Computed values

When an O atom (bonded to 3 Ir of the surface) of reacted N2O (split into N2 (on Ir) and O (on Ir)) on adsorbate-free Ir(111) (at a coverage of 0.98/nm²) is calculated with PBEsol ΔSCF on r2SCAN+rVV10 geometries (remark: not checked against measurements; other products may be lower), the ΔBE(O 1s) vs. O bonded to N in N2O(g) (adsorbate-free surface work function Φ added) is -5.68 eV.